Computed values

Formula, Case, Functional, Mean bond length from Co to the ligand's ring N [Å], Mean bond length from Co to water [Å], Number of hydrogen bonds donated to the outer waters, Number of hydrogen bonds accepted from the outer waters
aqueous [Co(C3H3NS)(H2O)5]²⁺, "octahedral, quartet, ligand bound by 1 ring N; ligand, in any protonation state: thiazole", B3LYP-D4/C-PCM with 12 explicit outer waters, 2.136, 2.140, 9, 2